First-principles data

TiB2(0001) [P6/mmm]/GaP(110) [F-43m] by r2SCAN+rVV10 -> shortest interatomic distance across the interface 2.41 Å, interface dipole Δ 0.301 eV
HfN(100) [Fm-3m]/GaN(10-10) [P63mc] by r2SCAN+rVV10 (remark: this method failed a lab check: work of separation) -> work of separation 2.57 J/m²